Task: estimate the hybrid DFT (HSE06) result for AgSbTeO₆ (P3̄1c, #163).
Answer: electronic permittivity 3.63, refractive index 1.90, birefringence 0.186, reflectance below the gap 0.097 and electronic polarisability 13.8 Å³ per formula unit

Task: estimate the hybrid DFT (HSE06) result for K₂SbF₅ (Cmcm, #63).
Answer: electronic permittivity 2.24, refractive index 1.50, birefringence 0.059, reflectance below the gap 0.040 and electronic polarisability 9.46 Å³ per formula unit

Q: What does r2SCAN and r2SCAN+rVV10 give for MgHgTe₂ (Pmn2₁, #31)?
A: The electronic permittivity is 7.84, the ionic permittivity is 4.87, the refractive index is 2.80, the birefringence is 0.136, the reflectance below the gap is 0.224 and the electronic polarisability is 22.6 Å³ per formula unit.

Task: estimate the DFT (r2SCAN) result for Pb₂O₃ (Pnma, #62) (remark: has imaginary modes).
Answer: electronic permittivity 8.31, refractive index 2.88, birefringence 0.054, reflectance below the gap 0.235, electronic polarisability 12.7 Å³ per formula unit and highest polar longitudinal frequency 555 cm-1

Task: estimate the r2SCAN and r2SCAN+rVV10 result for BiPS₄ (Ibca, #73) (remark: has imaginary modes).
Answer: electronic permittivity 7.49, refractive index 2.74, birefringence 0.034, reflectance below the gap 0.216, electronic polarisability 23.4 Å³ per formula unit and highest polar longitudinal frequency 579 cm-1

Q: What does r2SCAN+U and HSE06 give for Ni₄TiGeO₈ (F4̄3m, #216)?
A: The electronic permittivity is 4.41, the ionic permittivity is 4.93, the refractive index is 2.10, the birefringence is 0.000, the reflectance below the gap is 0.126 and the electronic polarisability is 18.1 Å³ per formula unit.

Task: estimate the r2SCAN and r2SCAN+rVV10 result for Ba₅CaTe₆ (C2/m, #12).
Answer: electronic permittivity 5.49, ionic permittivity 6.28, refractive index 2.34, birefringence 0.002, reflectance below the gap 0.161 and electronic polarisability 70.9 Å³ per formula unit

Task: estimate the r2SCAN+rVV10 and HSE06 result for Ca₅MnSe₆ (C2/m, #12).
Answer: electronic permittivity 5.37, ionic permittivity 8.37, refractive index 2.32, birefringence 0.002, reflectance below the gap 0.158 and electronic polarisability 42.1 Å³ per formula unit

Q: What does hybrid DFT (HSE06) give for Ca₂ZrSnO₆ (R3, #146)?
A: The electronic permittivity is 3.76, the refractive index is 1.94, the birefringence is 0.026, the reflectance below the gap is 0.102 and the electronic polarisability is 14.8 Å³ per formula unit.

Task: estimate the hybrid DFT (HSE06) result for Sr3OsO6 (P-1).
Answer: electronic permittivity 4.32, refractive index 2.08, birefringence 0.064, reflectance below the gap 0.123 and electronic polarisability 18.5 Å³ per formula unit

Task: estimate the hybrid DFT (HSE06) result for Sr₂PtO₄ (I4₁/acd, #142).
Answer: electronic permittivity 5.24, refractive index 2.29, birefringence 0.189, reflectance below the gap 0.154 and electronic polarisability 13.7 Å³ per formula unit

Q: What does DFT (r2SCAN) give for HoMoO₄F (P2₁/c, #14)?
A: The electronic permittivity is 3.51, the ionic permittivity is 6.37, the refractive index is 1.87, the birefringence is 0.049, the reflectance below the gap is 0.092 and the electronic polarisability is 10.5 Å³ per formula unit.

Q: What does hybrid DFT (HSE06) give for KGd(CO3)F2 (Fddd)?
A: The electronic permittivity is 2.54, the refractive index is 1.59, the birefringence is 0.106, the reflectance below the gap is 0.052 and the electronic polarisability is 8.61 Å³ per formula unit.

Task: estimate the r2SCAN and r2SCAN+rVV10 result for Cs₅Nb₂S₄Br₉ (Immm, #71).
Answer: electronic permittivity 3.44, ionic permittivity 2.41, refractive index 1.86, birefringence 0.091, reflectance below the gap 0.090 and electronic polarisability 72.0 Å³ per formula unit

Task: estimate the hybrid DFT (HSE06) result for SnGeO₄ (Cmmm, #65).
Answer: electronic permittivity 3.94, refractive index 1.99, birefringence 0.089, reflectance below the gap 0.109 and electronic polarisability 7.57 Å³ per formula unit

Q: What does hybrid DFT (HSE06) give for YGaF6 (Fm-3m)?
A: The electronic permittivity is 1.91, the refractive index is 1.38, the birefringence is 0.000, the reflectance below the gap is 0.026 and the electronic polarisability is 7.42 Å³ per formula unit.